Computed values

Crystal & Symmetry & System & Functional & Remark & Result \\
\hline
SnSi5 & I-4m2 & +2.4% [110] uniaxial strain & PBEsol & doubtful: the gap is so narrow that the bands may be crossed or inverted & computed Eg^dir 0.068 eV \\
BaSr2CaSe4 & P2/m & - & GLLB-SC & - & harmonic mean of the directional hole effective masses 0.537 m₀ \\
AlVO4 & F-43m & +1% isotropic strain within the (001) plane & BLYP+U & without LO-TO splitting & top zone-centre optical mode 991 cm-1 \\
InAlO2 & Pna21 & - & PBEsol & without LO-TO splitting & top zone-centre optical mode 911 cm-1 \\
Ti2ZnIn & P4/mmm & - & r²SCAN & - & formation energy per atom -0.23 eV per atom \\
Mg2ZnS3 & P-3m1 & - & PET-OMat-S (machine-learned potential) & - & formation energy per atom -1.11 eV per atom \\
LuNbO4 & F-43m & - & BEEF-vdW & - & shear modulus (VRH average) 10.25 GPa; polycrystalline Young's modulus (Hill) 29.26 GPa; elastic stiffness c11 75.71 GPa; elastic stiffness c12 62.04 GPa; elastic stiffness c44 13.46 GPa \\
Cs2AgInCl6 double perovskite & Fm-3m & - & PBEsol & doubtful & average high-frequency dielectric constant 4.006; long-wavelength refractive index n∞ averaged over polarisation directions 2.002 \\